DFT results

| compound | symmetry | system | method | remark | result |
|---|---|---|---|---|---|
| Cr15Sb | Immm | close pair | r²SCAN+rVV10 | - | density of states within about 0.4 eV of the Fermi energy 0.779 states/eV per atom |
| Pt2AgSn4 intermetallic | R-3m, No. 166 | Ag_Pt^0, 28-atom cell | AM05 | - | density of states within about 0.4 eV of the Fermi energy 0.364 states/eV per atom |
| Sc4SnGeSe2 | P2/m | - | HSE06 | - | density of states within about 0.4 eV of the Fermi energy 0.223 states/eV per atom |
| Zn4Cd3InGa4 intermetallic | I4mm, No. 107 | - | vdW-DF3-opt2 | - | density of states within about 0.4 eV of the Fermi energy 0.366 states/eV per atom; ΔH_mix relative to ZnInGa (P4/nmm) and ZnCdGa (P4/nmm) 2.156 meV/atom |
| rhodium nickel germanide (RhNi3Ge4) | Pm, No. 6 | v_Rh^0, 32-atom cell | r²SCAN+rVV10 | - | density of states within about 0.4 eV of the Fermi energy 0.304 states/eV per atom |
| VPt8 intermetallic | I4/mmm, No. 139 | - | r2SCAN | - | density of states within about 0.4 eV of the Fermi energy 0.999 states/eV per atom |
| Mg2AuGa2 intermetallic | C2/m, No. 12 | Ag_Mg (9-fold site), 1 in 12 | HSE06 | - | density of states within about 0.4 eV of the Fermi energy 0.259 states/eV per atom |
| BaYIn2 intermetallic | P4/mmm, No. 123 | v_Ba^0, 32-atom cell | r²SCAN+SOC | - | density of states within about 0.4 eV of the Fermi energy 0.600 states/eV per atom |
| Y2IrPt3Al4 | P-4m2 | - | PBEsol | - | density of states within about 0.4 eV of the Fermi energy 0.544 states/eV per atom |
| Ni4AuIn intermetallic | F-43m, No. 216 | Ni_In^0, 24-atom cell | r2SCAN | not the ground state; doubtful | density of states within about 0.4 eV of the Fermi energy 1.147 states/eV per atom |
| Ta6W5Al intermetallic | C2/m, No. 12 | v_Ta^0 (next to 2 Al, 6 Ta and 6 W), 24-atom cell | r2SCAN | - | density of states within about 0.4 eV of the Fermi energy 0.714 states/eV per atom |
| Ti2Nb3Ta2C7 | Cm | neutral Ta-on-Ti antisite (site 2 of 2), 42-atom cell | LDA | - | density of states within about 0.4 eV of the Fermi energy 0.334 states/eV per atom |
| MoW3Cr9 intermetallic | R3m, No. 160 | - | PBEsol | - | density of states within about 0.4 eV of the Fermi energy 1.134 states/eV per atom; ΔH_mix relative to W4Cr9 (R-3m) and Mo4Cr9 (R-3m) -1.569 meV/atom |
| TaW3SSe7 | Pm, No. 6 | - | HSE06 | - | density of states within about 0.4 eV of the Fermi energy 0.192 states/eV per atom |
| Mg2Y3Au2AgIn | Cm | Pt substituting for Au, 1 in 6 | r2SCAN | - | density of states within about 0.4 eV of the Fermi energy 0.626 states/eV per atom |
| USiS | P4/nmm, No. 129 | - | v2-sregTM | - | density of states within about 0.4 eV of the Fermi energy 1.226 states/eV per atom; spin polarization around the Fermi energy 58.04 %; largest atomic spin magnetic moment 1.696 μ_B |